compound & space group & theory & ΔE$_{f}$ [eV/atom] \\
\hline
Ag2 Br4 Cs1 Li1 & I222 & r²SCAN & -1.25 \\
Al1 Ba1 Ge1 Sr1 & Amm2 & LDA & -0.46 \\